Simulation summary

cubic CrGe (P213), (001) plane strained biaxially by +1.5% by HISS (remark: doubtful) -> strain energy per atom 1.540 meV/atom, ⟨σ∥⟩ (tension positive) 0.919 GPa
trigonal TiZr3SSe7 (P3m1), (0001) plane strained biaxially by -0.5% by r2SCAN+D3(BJ) -> strain energy per atom 0.565 meV/atom, ⟨σ∥⟩ (tension positive) -0.728 GPa
monoclinic MoGeO2 (C2/m), (010) plane strained biaxially by -2% by DFT-r2SCAN (remark: doubtful) -> strain energy per atom 9.114 meV/atom
scheelite-type ZrGeO4, (001) plane strained biaxially by +4.5% by DFT-r2SCAN -> strain energy per atom 56.81 meV/atom, ⟨σ∥⟩ (tension positive) 17.85 GPa
Y2O2Te (I4/mmm), +1.6% uniaxial strain along [100] by DFT-PBEsol -> strain energy per atom 2.498 meV/atom, tension-positive uniaxial stress 2.747 GPa
cadmoselite (CdSe), [1-100], [0001] shear strain component = +2.25% by DFT (LDA) -> strain energy per atom 0.490 meV/atom, shear stress τ 0.261 GPa
monoclinic BiRhI6 (C2), -2.25% uniaxial deformation along [100], cell otherwise fixed by SevenNet-l3i5+D3(BJ) (machine-learned potential) -> strain energy per atom 1.751 meV/atom, tension-positive uniaxial stress -0.689 GPa
monoclinic AgTaO3 (C2/m), (010) plane strained biaxially by +1.6% by PET-OMAD-S (machine-learned potential) -> strain energy per atom 3.783 meV/atom, ⟨σ∥⟩ (tension positive) 2.630 GPa
trigonal MgHgZnSe3 (P3m1), (11-20) plane strained biaxially by -1% by r2SCAN+D4 -> strain energy per atom 1.385 meV/atom, ⟨σ∥⟩ (tension positive) -0.854 GPa
Li3MoO3F3 (R3), +2% biaxial strain in the (0001) plane by DFT-r2SCAN -> strain energy per atom 3.620 meV/atom, ⟨σ∥⟩ (tension positive) 2.756 GPa
Ti2ZnN MAX phase, +2.4% uniaxial deformation along [1-100], cell otherwise fixed by MACE-MPA-0 (machine-learned potential) -> strain energy per atom 5.811 meV/atom, tension-positive uniaxial stress 5.709 GPa
stannite Ag2CdSnSe4, +4.5% equibiaxial strain in (110), other strain components zero by DFT-PBEsol -> strain energy per atom 36.62 meV/atom, ⟨σ∥⟩ (tension positive) 4.335 GPa
AlN (Fm-3m), +1% biaxial strain in the (001) plane by DFT-r2SCAN -> strain energy per atom 2.436 meV/atom, ⟨σ∥⟩ (tension positive) 4.882 GPa
orthorhombic ordered Cs0.75Rb0.25Br (Cmmm), +3% uniaxial deformation along [001], cell otherwise fixed by DFT-PBEsol -> strain energy per atom 2.419 meV/atom, tension-positive uniaxial stress 0.558 GPa
rhombohedral Mg6SeTe5 (R3), (10-10) plane strained biaxially by +2% by DFT-r2SCAN -> strain energy per atom 4.950 meV/atom, ⟨σ∥⟩ (tension positive) 1.236 GPa
tetragonal SrCu2O2 (I41/amd), +1.6% uniaxial deformation along [110], cell otherwise fixed by r2SCAN+D4 -> strain energy per atom 1.120 meV/atom, tension-positive uniaxial stress 1.531 GPa
cubic Cu3PSe4 (P-43m), (001) plane strained biaxially by +1% by SevenNet-l3i5 (machine-learned potential) -> strain energy per atom 0.660 meV/atom, ⟨σ∥⟩ (tension positive) 0.500 GPa
cubic In4BiSb3 (P-43m), +0.8% [001] uniaxial strain by vdW-DF2 -> strain energy per atom 0.140 meV/atom, tension-positive uniaxial stress 0.165 GPa
chalcopyrite-type CuPN2, +0.8% [001] uniaxial strain by AM05 -> strain energy per atom 0.391 meV/atom, tension-positive uniaxial stress 1.655 GPa
orthorhombic Ta2O5 (Cmmm), +2% equibiaxial strain in (001), other strain components zero by DFT-PBEsol -> strain energy per atom 18.68 meV/atom, ⟨σ∥⟩ (tension positive) 10.66 GPa
SnB2TiS6 (R-3), +1% biaxial strain in the (0001) plane by TM -> strain energy per atom 1.350 meV/atom, ⟨σ∥⟩ (tension positive) 1.120 GPa
zinc blende BP (F-43m), -3.6% equibiaxial strain in (111), other strain components zero by PET-MAD-S 1.6 (machine-learned potential) -> strain energy per atom 47.07 meV/atom, ⟨σ∥⟩ (tension positive) -19.46 GPa
CaF2-type CoSi2, -1% [111] uniaxial strain by GFN1-xTB (tight binding) -> strain energy per atom 0.671 meV/atom, tension-positive uniaxial stress -1.603 GPa
tetragonal TiGeO4 (I-4m2), (001) plane strained biaxially by -1.2% by PET-OMAD-S+D3(BJ) (machine-learned potential) -> strain energy per atom 3.028 meV/atom, ⟨σ∥⟩ (tension positive) -3.703 GPa
alpha′-Ag3In (Pm-3m), [110], [001] shear strain component = +5.4% by DFT-PBEsol (remark: doubtful) -> strain energy per atom 4.181 meV/atom
orthorhombic InGaO3 (Cmc21), -0.75% [100] uniaxial strain by rVV10 -> strain energy per atom 0.402 meV/atom, tension-positive uniaxial stress -1.336 GPa
trigonal AgLi2LaP2 (P-3m1), -3% [0001] uniaxial strain by DFT (LDA) -> strain energy per atom 6.588 meV/atom, tension-positive uniaxial stress -4.100 GPa
WO3 (Pm-3m), +3.6% biaxial strain in the (111) plane by DFT-PBEsol -> strain energy per atom 32.02 meV/atom, ⟨σ∥⟩ (tension positive) 10.44 GPa
monoclinic MgCdTeS (Pm), [001], [010] shear strain component = +5.4% by DFT-PBEsol -> strain energy per atom 2.973 meV/atom, shear stress τ 0.623 GPa
rhombohedral Ge2S3 (R-3), +1% [0001] uniaxial strain by rVV10 -> strain energy per atom 0.139 meV/atom, tension-positive uniaxial stress 0.210 GPa
fcc Pd, +1.5% equibiaxial strain in (111), other strain components zero by GFN1-xTB (tight binding) -> strain energy per atom 7.520 meV/atom, ⟨σ∥⟩ (tension positive) 4.379 GPa
orthorhombic Mg2Zn2STe3 (Pmm2), +1% [100] uniaxial strain by OFR2 -> strain energy per atom 0.347 meV/atom, tension-positive uniaxial stress 0.504 GPa